{"formula": "Cm6OsO12", "sg": "R-3, rhombohedral", "xc": "r²SCAN", "V/N [Å³/atom]": 14.5}
{"formula": "Cr2MnFeN", "sg": "P4/mmm, tetragonal", "xc": "r²SCAN", "formation energy from the elements [eV/atom]": -0.18}
{"formula": "PtTe", "sg": "P42/mmc, tetragonal", "xc": "r²SCAN+rVV10", "average Bader charge of Pt [e]": -0.37, "average Bader charge of Te [e]": 0.37}
{"formula": "BaZnSi", "sg": "P63/mmc, hexagonal", "xc": "r²SCAN", "(ρλ)_max (worst transport axis) [×10⁻¹⁶ Ω m²]": 131}
{"formula": "GdAuSn", "sg": "P63mc, hexagonal", "xc": "r²SCAN", "plasma frequency ωp [eV]": 1.48, "rms Fermi velocity ⟨v_F²⟩^(1/2) [×10⁵ m/s]": 4.02, "ρλ [×10⁻¹⁶ Ω m²]": 124, "smallest principal plasma frequency [eV]": 1.09, "maximum plasma energy ħω_p [eV]": 1.63, "ρλ product along the best axis [×10⁻¹⁶ Ω m²]": 118}
{"formula": "Cs2PdPt3O6", "sg": "R-3m, rhombohedral", "xc": "r²SCAN", "absolute value of eQV_zz/h at the oxygen nucleus [MHz]": 3.56, "highest zero-field quadrupole resonance frequency of the O nuclei [MHz]": 1.03}
{"formula": "Hf4C2Bi", "sg": "R-3m, rhombohedral", "xc": "r²SCAN", "⟨V_Bader⟩(Hf) [Å³]": 16.0, "⟨V_Bader⟩(C) [Å³]": 14.6, "⟨V_Bader⟩(Bi) [Å³]": 29.1}
{"formula": "VNiPt", "sg": "Pmmn, orthorhombic", "xc": "r²SCAN", "lightness in the CIE L*a*b* color space": 83, "CIELAB a*": 0.00, "yellowness (b*)": -5, "C*": 5}
{"formula": "BaAu12Al6", "sg": "R-3m", "xc": "r²SCAN", "V/N [Å³/atom]": 19.0}
{"formula": "Sr3CuIrO6", "sg": "C2/c, monoclinic", "xc": "r²SCAN shifted to the HSE06 gap", "n (E ∥ b, λ = 589 nm)": 2.17, "n(589 nm) at 37° from c": 2.18, "index of refraction at 589 nm along a principal axis tilted 38° from a": 3.26}
{"formula": "Na3HgAs", "sg": "P21/m", "xc": "HSE06", "computed energy gap [eV]": 0.40}
{"formula": "Ba3Au", "sg": "P4/mmm, tetragonal", "xc": "r²SCAN", "Au local moment [μ_B]": -0.04}
{"formula": "Ta2RhPd6", "sg": "C2/m, monoclinic", "xc": "r²SCAN", "plasma frequency ωp [eV]": 3.39, "rms Fermi velocity ⟨v_F²⟩^(1/2) [×10⁵ m/s]": 3.69, "ρλ [×10⁻¹⁶ Ω m²]": 17.2, "smallest principal plasma frequency [eV]": 2.85, "maximum plasma energy ħω_p [eV]": 3.66, "ρλ product along the best axis [×10⁻¹⁶ Ω m²]": 14.9}
{"formula": "MnNp3S6", "sg": "Cmc21, orthorhombic", "xc": "r²SCAN", "Mn–S nearest-neighbor distance [angstrom]": 2.39, "Np–S nearest-neighbor distance [angstrom]": 2.74}
{"formula": "PtTeIBr", "sg": "P21/m, monoclinic", "xc": "r²SCAN+rVV10", "density of states effective mass of holes [m0]": 0.61, "300 K effective density of valence-band states NV [cm⁻³]": 1.2e+19, "ΔE(VB1–VB2) [eV]": 0.49}
{"formula": "K4NpO5", "sg": "P-1, triclinic", "xc": "r²SCAN", "electron density-of-states effective mass [m0]": 26, "NC (300 K) [cm⁻³]": 3.3e+21, "energy difference from the first conduction band to the next with the same spin [eV]": 0.02, "density of states effective mass of holes [m0]": 32, "300 K effective density of valence-band states NV [cm⁻³]": 4.6e+21, "valence-band separation Ev1 − Ev2 within the VBM spin channel [eV]": 0.73}
{"formula": "MgRhIrGa", "sg": "F-43m, cubic", "xc": "r²SCAN", "DOS at EF with SOC [per eV per atom]": 0.26}
{"formula": "YMgAlS4", "sg": "Imma, orthorhombic", "xc": "r²SCAN+SOC", "SOC-induced valence-band spin splitting [meV]": 0.00, "spin-splitting parameter α of the valence band [eV Å]": 0.00, "spin splitting ΔCB [meV]": 0.00, "CB spin-splitting coefficient α [eV Å]": 0.00}
{"formula": "La3ScO6", "sg": "R-3, rhombohedral", "xc": "HSE06", "computed energy gap [eV]": 5.64}
{"formula": "Sc4MgGa5", "sg": "P4/mmm, tetragonal", "xc": "r²SCAN", "elastic stiffness C11 [GPa]": 87.8, "elastic stiffness C12 [GPa]": 67.0, "elastic stiffness C13 [GPa]": 71.7, "elastic stiffness C33 [GPa]": 87.7, "elastic stiffness C44 [GPa]": 59.1, "elastic stiffness C66 [GPa]": 55.7}
{"formula": "CeAg2CuCl8", "sg": "P-1, triclinic", "xc": "r²SCAN+rVV10", "electron density-of-states effective mass [m0]": 16, "NC (300 K) [cm⁻³]": 1.6e+21, "energy difference from the first conduction band to the next with the same spin [eV]": 0.00, "mh* [m0]": 2.4, "density of states effective mass of holes [m0]": 5.5, "300 K effective density of valence-band states NV [cm⁻³]": 3.2e+20}
{"formula": "K3Mn2Cl7", "sg": "I4/mmm, tetragonal", "xc": "r²SCAN+U+rVV10", "net magnetic moment μ [Bohr magnetons per atom]": 0.00}
{"formula": "CaIrSi2", "sg": "Cmcm, orthorhombic", "xc": "r²SCAN", "DOS at EF with SOC [per eV per atom]": 0.33, "E_coh with spin-orbit coupling [eV/atom]": 5.18}
{"formula": "NaPdBr5", "sg": "C2/c, monoclinic", "xc": "r²SCAN+rVV10", "energy above hull (E_hull) [meV/atom]": 62, "cohesive energy (E_coh) [eV/atom]": 2.52, "crystallographic density Dx [g/cm³]": 4.58}
{"formula": "C10H10Cl5FeN2", "sg": "Ama2, orthorhombic", "xc": "r²SCAN+rVV10", "2p orbital population per C atom (occupied states)": 2.6, "DOS-weighted average of E − E_VBM over occupied C 2p states [eV]": -5.27, "3p orbital population per Cl atom (occupied states)": 5.6, "DOS-weighted average of E − E_VBM over occupied Cl 3p states [eV]": -1.52}
{"formula": "Mg2Rh3Al", "sg": "Cmmm, orthorhombic", "xc": "r²SCAN", "absorptive part of the interband relative permittivity at 0.5 eV": 35, "absorptive part of the interband relative permittivity at 0.75 eV": 27, "absorptive part of the interband relative permittivity at 1 eV": 17, "absorptive part of the interband relative permittivity at 1.25 eV": 12, "absorptive part of the interband relative permittivity at 1.5 eV": 11, "absorptive part of the interband relative permittivity at 2 eV": 13}
{"formula": "Ca2NpO5", "sg": "C2/c, monoclinic", "xc": "r²SCAN+U", "⟨V_Bader⟩(Ca) [Å³]": 12.5, "⟨V_Bader⟩(Np) [Å³]": 14.1, "⟨V_Bader⟩(O) [Å³]": 16.2}
{"formula": "Ga2SeS2", "sg": "Cc, monoclinic", "xc": "r²SCAN", "V/N [Å³/atom]": 23.0}
{"formula": "Ni4SnAs3", "sg": "Imm2, orthorhombic", "xc": "r²SCAN", "remark": "metallic, and in good metals electrons carry most of the heat", "bulk modulus divided by modulus of rigidity": 2.53, "vl [km/s]": 5.17, "shear sound velocity [km/s]": 2.63, "mean acoustic wave velocity [km/s]": 2.95, "TD [K]": 358, "minimum lattice thermal conductivity κ_min [W/m·K]": 0.97}
{"formula": "alpha-NH4B5O6(OH)4·2H2O", "xc": "r²SCAN+rVV10", "average Bader charge of N [e]": -1.17, "average Bader charge of H [e]": 0.60, "average Bader charge of B [e]": 2.43, "average Bader charge of O [e]": -1.51}
{"formula": "Mg3MnO4", "sg": "Cmmm, orthorhombic", "xc": "HSE06", "computed energy gap [eV]": 3.88}
{"formula": "Ba2SrCa", "sg": "Pmmm, orthorhombic", "xc": "r²SCAN", "optical absorption per unit volume of a small spherical particle in water between 400 and 700 nm [μm²/μm³]": 57, "optical absorption per unit volume of a small spherical particle in water between 700 and 1350 nm [μm²/μm³]": 9.7}